free pair of neutral arsenic and ruthenium atoms, lowest-lying state found, rV(r)/(Z_1Z_2) in atomic units | scalar-relativistic r2SCAN (remark: not checked against measurements) | screening function (1.3 Å apart): 0.00236 | screening function (1.4 Å apart): 0.00149 | screening function (1.5 Å apart): 0.000887 | screening function (1.6 Å apart): 0.000466 | screening function (1.8 Å apart): -2.24e-05 | screening function (2 Å apart): -0.000228
free pair of neutral argon and titanium atoms, lowest-lying state found, rV(r)/(Z_1Z_2) in atomic units | scalar-relativistic r2SCAN (remark: not checked against measurements; r2SCAN's free Ti atom has a configuration that isn't the lowest in CCSD(T)) | screening function (2.4 Å apart): 0.000145 | screening function (2.6 Å apart): 6.71e-05 | screening function (2.8 Å apart): 3.01e-05 | screening function (3 Å apart): 1.13e-05